{"formula": "triclinic Cr6ZnPb10Si2O32F2", "sg": "P-1, triclinic", "xc": "DFT-r2SCAN", "calculated spin-orbit-corrected direct band-gap energy [eV]": 2.41}
{"formula": "monoclinic BiSrO2F", "sg": "P21/m, monoclinic", "xc": "DFT-r2SCAN", "enthalpy of formation [eV per atom]": -2.53}